compound	symmetry	theory	compression modulus [GPa]
MgCdZnS3	Cm	DFT (PBEsol)	65
orthorhombic CdSr2O3	No. 71	DFT (PBEsol)	104